Calculated properties

Q: What does PBEsol give for a neutral interstitial O atom (Oᵢ) in triclinic GaIn₆Sb₇ (P1) (28-atom cell, μ_i = μ_i(pure element))?
A: The formation enthalpy is -1.48 eV.

Task: estimate the SCAN+rVV10 result for a neutral K monovacancy (V_K) in tetragonal CaKRbH₄ (I4mm) (35-atom cell, μ_i = μ_i(pure element)) (remark: doubtful: it includes the strain energy of another functional's geometry).
Answer: formation enthalpy 3.74 eV

Q: What does HSE06 give for neutral Hg on the Cd site (Hg_Cd) in orthorhombic ordered Cd₀.₅Hg₀.₅S₀.₅Se₀.₅ (Pmn2₁) (32-atom cell, μ_i = μ_i(pure element))?
A: The formation enthalpy is 0.96 eV.

Q: What does r²SCAN give for a neutral In interstitial in CsInBr3 (R-3) (30-atom cell, from the pure elements)?
A: The formation enthalpy is 1.24 eV.

Task: estimate the PET-OMat-S (machine-learned potential) result for a neutral C interstitial in AlB2-type VB2 (P6/mmm) (24-atom cell, B-rich).
Answer: formation enthalpy 5.92 eV

Task: estimate the PBEsol result for a neutral Te vacancy (site 3 of 5) in Mg3Cd3STe5 (P3m1) (48-atom cell, from the pure elements).
Answer: formation enthalpy 3.13 eV

Q: What does r²SCAN give for a neutral interstitial Cu atom (Cuᵢ) in cubic IrAgCs₂Cl₆ (Fm3̄m) (30-atom cell, μ_i = μ_i(pure element)) (remark: doubtful: it includes the strain energy of another functional's geometry)?
A: The formation enthalpy is 2.10 eV.

Task: estimate the HSE06 result for a neutral Zn vacancy (site 3 of 3) in CsCdZn3As3 (Pmm2) (32-atom cell, from the pure elements) (remark: doubtful: it includes the strain energy of another functional's geometry).
Answer: formation enthalpy 1.79 eV

Q: What does PBEsol give for a neutral Ca monovacancy (V_Ca) (next to 10 Ca and 2 Mg) in hexagonal MgCa₅ (P6̄2m) (36-atom simulation cell, Mg-rich chemical potentials)?
A: The formation enthalpy is 0.98 eV.

Task: estimate the BLYP result for a neutral P monovacancy (V_P) in trigonal ordered InP₀.₅As₀.₅ (P3m1) (36-atom cell, μ_i = μ_i(pure element)) (remark: doubtful: it includes the strain energy of another functional's geometry).
Answer: formation enthalpy 1.66 eV

Task: estimate the r²SCAN result for a neutral Si-on-C antisite in Zr4C2SiSn (P-6m2) (32-atom cell, from the pure elements).
Answer: formation enthalpy 2.70 eV

Q: What does SevenNet-0 (machine-learned potential) give for a neutral Sn vacancy (next to 4 Si) in Sn2GeSi9 (P1) (24-atom cell, from the pure elements)?
A: The formation enthalpy is 2.13 eV.

Q: What does SCAN+rVV10 give for a neutral Ti monovacancy (V_Ti) (next to 2 Ag, 7 Al, 3 Cu and 4 Ti) in orthorhombic Al₄Cu₃AgTi₄ (Amm2) (36-atom cell, μ_i = μ_i(pure element)) (remark: doubtful: it includes the strain energy of another functional's geometry)?
A: The formation enthalpy is 2.89 eV.

Q: What does PET-OMAD-S (machine-learned potential) give for a neutral Zn monovacancy (V_Zn) (site 1 of 3) in tetragonal Zn₄AgBa₂Ge₃ (P4̄m2) (40-atom cell, μ_i = μ_i(pure element))?
A: The formation enthalpy is 1.02 eV.

Task: estimate the HSE06 result for a neutral Si-on-Sn antisite (next to 2 C) in Sn2Si5C6Ge (P1) (28-atom cell, from the pure elements) (remark: doubtful: it includes the strain energy of another functional's geometry).
Answer: formation enthalpy -1.66 eV

Q: What does r2SCAN+SOC give for a neutral Rh monovacancy (V_Rh) (site 1 of 2) in tetragonal CuRh₃ (I4/mmm) (32-atom simulation cell, Cu-rich chemical potentials)?
A: The formation enthalpy is 2.30 eV.

Q: What does r²SCAN give for a neutral In vacancy in Hf4InGa (P4/mcc) (24-atom cell, from the pure elements)?
A: The formation enthalpy is 1.44 eV.

Q: What does r²SCAN give for a neutral Rh monovacancy (V_Rh) in tetragonal Al₄RhLaSi₂ (P4/mmm) (32-atom cell, μ_i = μ_i(pure element))?
A: The formation enthalpy is 4.72 eV.

Task: estimate the PBEsol result for a neutral Cu monovacancy (V_Cu) (9-fold site) in monoclinic Al₃Cu₂Ti (Pm) (24-atom cell, μ_i = μ_i(pure element)).
Answer: formation enthalpy 0.94 eV

Task: estimate the optB86b-vdW result for a neutral interstitial C atom (Cᵢ) in rhombohedral SnTi₄Te₈ (R3̄m) (26-atom cell, μ_i = μ_i(pure element)) (remark: doubtful: it includes the strain energy of another functional's geometry).
Answer: formation enthalpy 1.13 eV

Task: estimate the r²SCAN result for a neutral Al monovacancy (V_Al) in tetragonal AlAg₄Sc₅ (P4/mmm) (40-atom cell, μ_i = μ_i(pure element)).
Answer: formation enthalpy 1.80 eV

Q: What does r²SCAN give for a neutral Mg monovacancy (V_Mg) (next to 4 Ca and 8 Mg) in monoclinic La₂Mg₅Ca (C2/m) (32-atom cell, μ_i = μ_i(pure element))?
A: The formation enthalpy is 1.62 eV.

Task: estimate the PBEsol result for a neutral Ti monovacancy (V_Ti) in tetragonal ordered Ti₂Ge₀.₅Si₀.₅ (P4/mcc) (24-atom cell, μ_i = μ_i(pure element)).
Answer: formation enthalpy 3.86 eV

Task: estimate the PBEsol result for a neutral Pd monovacancy (V_Pd) in tetragonal ZnPd₄Mn₃ (I4/mmm) (32-atom cell, μ_i = μ_i(pure element)).
Answer: formation enthalpy 2.11 eV

Q: What does HSE06 give for a neutral C monovacancy (V_C) in monoclinic Sn₂Si₅C (Pm) (32-atom cell, μ_i = μ_i(pure element)) (remark: doubtful: it includes the strain energy of another functional's geometry)?
A: The formation enthalpy is -4.11 eV.

Q: What does PET-OMat-S (machine-learned potential) give for neutral Ta on the Co site (Ta_Co) (next to 8 Co, 1 Nb and 3 W) in trigonal ordered Ta₀.₅Nb₀.₅WCo₆ (P3m1) (48-atom cell, μ_i = μ_i(pure element))?
A: The formation enthalpy is 1.29 eV.

Task: estimate the SevenNet-0 (machine-learned potential) result for a neutral interstitial Li atom (Liᵢ) in rhombohedral YSr₂AsO₆ (R3̄) (30-atom cell, μ_i = μ_i(pure element)).
Answer: formation enthalpy 1.16 eV

Task: estimate the PBEsol result for a neutral Pb monovacancy (V_Pb) (site 4 of 4) in triclinic Pb₇Se₆Te (P1̄) (28-atom cell, μ_i = μ_i(pure element)).
Answer: formation enthalpy 2.07 eV

Q: What does r²SCAN give for a neutral Sc monovacancy (V_Sc) (14-fold site) in monoclinic Rh₇Sc₃P₄ (C2/m) (28-atom cell, μ_i = μ_i(pure element))?
A: The formation enthalpy is 3.73 eV.

Task: estimate the r2SCAN+rVV10 result for a neutral In monovacancy (V_In) (site 3 of 5) in monoclinic ordered In₀.₆₂₅Ga₀.₃₇₅P (Cm) (32-atom cell, μ_i = μ_i(pure element)) (remark: doubtful: it includes the strain energy of another functional's geometry).
Answer: formation enthalpy 4.56 eV

Q: What does AM05 give for neutral Ru on the Te site (Ru_Te) in cubic RuSeTe (P2₁3) (24-atom cell, μ_i = μ_i(pure element)) (remark: doubtful: it includes the strain energy of another functional's geometry)?
A: The formation enthalpy is 3.88 eV.

Q: What does LDA give for a neutral Si monovacancy (V_Si) (4-fold site) in tetragonal Ga₄ZnBa₂Si₃ (P4̄m2) (30-atom cell, μ_i = μ_i(pure element)) (remark: doubtful: it includes the strain energy of another functional's geometry)?
A: The formation enthalpy is 0.18 eV.